Computed values

formula & system & theory & remark & 1-sigma scatter of the oxygen 1s core-electron binding energy shift (ΔCEBE) across 22 sites [eV] \\
\hline
a-InGaZnO$_4$ (cooling rate 270 K/ps) & O atom (of those within 4 Å) whose 1s level changes most at an O vacancy holding one H (charge -1; with two electrons trapped on metals) & HSE06 ΔSCF on r2SCAN geometries & not checked against measurements; a learned potential made the glass; most sites may ionize in a larger cell; some sites aren't minima in HSE06; most sites include a lasting rearrangement of the glass; most sites are probably less stable than at charge +1 & 0.61 \\